DFT results

With DFT-HSE06, we obtain for O-site Se in Y$_3$Al$_5$O$_{12}$ garnet a nearest-neighbour distance d$_{NN}$ of Se (neighbour: O), charge +6 of 1.71 Å, a displacement of Se from the lattice site in charge state +6 of 1.21 Å, a nearest-neighbour distance d$_{NN}$ of Se (neighbour: O), charge +4 of 1.76 Å, a displacement of Se from the lattice site in charge state +4 of 1.12 Å, a nearest-neighbour distance d$_{NN}$ of Se (neighbour: O), charge +2 of 1.84 Å and a displacement of Se from the lattice site in charge state +2 of 0.69 Å.